DFT results

Within RPBE on r²SCAN+rVV10 geometries, a shorted capacitor of polar (Pca21) ZrO2 (111) between Ru(0001) electrodes (6 cation planes thick, hcp Ru strained to fit the film, abrupt single-domain model, polarization counted from cubic fluorite, polarized from bottom to top, with one O vacancy just under cation plane 3 from the bottom (by its place in the cubic fluorite), on a site that is threefold in the bulk, one per 46 Å², neutral cell) (remark: not checked against measurements; includes a change in the film far from the defect) is found to have a vacancy formation energy (relative to O2 at 0 K, uncorrected) of 5.30 eV.

Within PBEsol on r²SCAN+rVV10 geometries, a wurtzite AlN(0001) thin film sandwiched between CoAl(110) electrodes under short-circuit conditions (8 cation planes thick, CsCl-type CoAl strained to fit the film, abrupt single-domain model, polarized from bottom to top, with one N vacancy in the outermost layer at the top interface, one per 42 Å², neutral cell) (remark: not checked against measurements; an energy is sensitive to spin; includes a slide or shear of the stack) is found to have a vacancy formation energy (relative to N2 at 0 K, uncorrected) of 3.10 eV.